GGA-PBEsol predicts that Cu3Ga3Al [P-3m1] has a compression modulus of 102 GPa. r²SCAN+rVV10 gives Si3C4 [Pbam] a compression modulus of 234 GPa. r²SCAN gives Bi4GeO7Te [Pmc2_1, no. 26] a compression modulus of 61 GPa. r²SCAN gives FeOs2GaAlSi3 [P-1] a compression modulus of 206 GPa. r²SCAN+U predicts that RbCrTiV2O8 [Cm, no. 8] has a compression modulus of 60 GPa. r²SCAN gives NdZn2Ge2 [I4/mmm, no. 139] a compression modulus of 82 GPa. r²SCAN+rVV10 predicts that BaWO3 [Pm-3m, no. 221] has a compression modulus of 200 GPa. r²SCAN gives Y2PtIn8 [P4/mmm, no. 123] a compression modulus of 70 GPa. r²SCAN gives Ni2MnS3 [P6_3/mmc, no. 194] a compression modulus of 99 GPa. r²SCAN predicts that divanadium trioxide (V2O3) [Pbcn, no. 60] has a compression modulus of 233 GPa. In the lab, V2O3 (karelianite, corundum type, R-3c) shows a bulk modulus of 175 GPa (300 K). r²SCAN predicts that Mg4O [R-3m, no. 166] has a compression modulus of 58 GPa. r²SCAN predicts that Mg5Zn(NO3)(OH)7F4 [P2_1, no. 4] has a compression modulus of 43 GPa. r²SCAN gives lanthanum orthotantalate (LaTaO4) [P2/c, no. 13] a compression modulus of 138 GPa. r²SCAN+rVV10 predicts that CaNb2O4 [Pbcm, no. 57] has a compression modulus of 164 GPa. r²SCAN gives PtAsP [P2_13, no. 198] a compression modulus of 171 GPa. r²SCAN predicts that VCr2Ge [Fm-3m] has a compression modulus of 166 GPa. GGA-PBEsol predicts that V3C2H [R-3m] has a compression modulus of 265 GPa. r²SCAN+rVV10 gives In3Al2BiSb4 [R3m, no. 160] a compression modulus of 48 GPa. r²SCAN+rVV10 gives In5As3Se3 [Pmm2] a compression modulus of 39 GPa. r²SCAN+rVV10 predicts that Re2B3 [R-3m, no. 166] has a compression modulus of 353 GPa. r²SCAN predicts that PbZnO2 [Pbca, no. 61] has a compression modulus of 53 GPa. r²SCAN predicts that AgHg2InS4 [I-42m, no. 121] has a compression modulus of 59 GPa. r²SCAN predicts that Y2Th2N3 [R-3m, no. 166] has a compression modulus of 115 GPa. r²SCAN gives BeGe3O7 [Cmcm, no. 63] a compression modulus of 146 GPa. r²SCAN predicts that ordered Ga0.2Al0.8Sb [I-4, no. 82] has a compression modulus of 55 GPa. r²SCAN+D4 gives GeS [Cmcm] a compression modulus of 26 GPa. Experiment gives GeS (alpha-SnS type, Pnma) a bulk modulus of 40.7 GPa. GGA-PBEsol gives ZrNb2W [Fm-3m] a compression modulus of 184 GPa. r²SCAN+rVV10 predicts that ordered In0.5Al0.5As [R3m, no. 160] has a compression modulus of 68 GPa.